| crystal | space group | case | functional | calculated minimum direct energy gap [eV] |
|---|---|---|---|---|
| Mg<sub>2</sub>CaBN<sub>3</sub> | P6<sub>3</sub>/mmc, no. 194 | - | HSE06 | 1.872 |
| Cd<sub>3</sub>PBrI<sub>2</sub> | Pm, no. 6 | -0.75% axial strain in the [010] direction | HSE06 | 2.098 |